Computed values

[r2SCAN+rVV10//rev-vdW-DF2] ring opening of adsorbed cyclo[C(CH3)(NCH3)N(CH3)Si] to SiC(CH3)(NCH3)2* on Ru(10-11) (remark: the same calculation in rev-vdW-DF2 missed its lab check; a pose with a barely broken bond is lower; only an estimate, as no saddle converged; further bonds break past the saddle): ETS − EIS, with the adsorbed reactant as initial state = 2.37 eV
[LAK on r2SCAN geometries] non-crystalline In–Ga–Zn oxide with [In]:[Ga]:[Zn] = 1:3:6, Zn atom (bonded to 4 O; 3.54 Å from the defect) at interstitial H (charge -1; as H on metal; nearest metals Zn at 1.7 Å, In at 1.8 Å, In at 2.7 Å, Zn at 3.3 Å and In at 3.4 Å) (remark: such values missed their lab check; a learned potential made the glass; usually not the lowest form at this charge): ⁶⁷Zn NQCC (C_Q) = -12.4 MHz
[r2SCAN ΔSCF on r2SCAN+rVV10 geometries] clean Cu(111) surface, surface Cu atom (bonded to 9 Cu, and to Si of the adsorbate; level with the adsorbate-free surface's top heavy atom; one of 3 alike) beside reacted SiBr4 (split into Br3Si (on Cu) and Br (on Cu)), θ = 1.14 nm⁻² (remark: its lab check passed, but had no case like this; other products may be lower): Fermi-referenced Cu 2p3/2 XPS binding energy calibrated to a single measured peak = 932.95 eV, XPS chemical shift of Cu 2p3/2 from the substrate component = 0.14 eV, initial-state component of the Cu 2p3/2 binding energy shift with respect to the substrate line = 0.10 eV, Cu 2p3/2 final-state shift vs. the substrate line = 0.04 eV
[scalar-relativistic r2SCAN] isolated Si⁰–La⁰ atom pair, lowest of the calculated electronic states: HOMO energy at 2 Å = -3.18 eV, HOMO energy at 2.2 Å = -3.54 eV
[r2SCAN] diffusion of the As interstitial or interstitialcy along the Σ5 (001) twist grain boundary in diamond-cubic Si, with charge 0 (remark: not checked against measurements): migration barrier Em, [310] direction = 1.97 eV, migration barrier Em, [-130] direction = 2.08 eV, migration barrier along the easiest direction, referenced to bulk = 1.81 eV, migration barrier in the easiest direction minus the bulk's, plus the segregation energy = -0.27 eV
[HSE06] beta-Si3N4 [P63/m], Cd on Si's site, net spin 1 μB at charge -1 and 0 μB at charge -2 (remark: such barriers missed their lab check, and real ones can be far lower): hole capture barrier from Marcus theory (initial charge state -2) = 0.13 eV
[PBE0-D3(BJ)//ωB97X-D3(BJ)] gas-phase dissociative electron attachment e⁻ + Al(iBu)Cl2 → Al(iBu)Cl + Cl⁻ (remark: not checked against measurements): Eth (thermochemical, 0 K) = 1.43 eV
[transition-state theory on r2SCAN+rVV10 (no better than guessing on published processes)] clean Ru(0001) vs. amorphous SiO2 with 4.1 OH/nm², initial uptake of tris(dimethylamino)silane after the inhibitor (dimethylamino)trimethylsilane (100 Pa; a full layer wherever it stays), precursor supplied at 10 Pa (remark: this method missed its lab check on sticking probabilities; first steps on ideal surfaces, not a film's selectivity; one patch of a glass that a learned potential made; the slab has a lower form; this approach missed its lab check on selectivity; uptake on Ru(0001) is rough; uptake on SiO2 is rough): log10 of the uptake rate ratio of Ru(0001) to SiO2 at 150 °C = 16.9, log10 of the uptake rate ratio of Ru(0001) to SiO2 at 250 °C = 13.9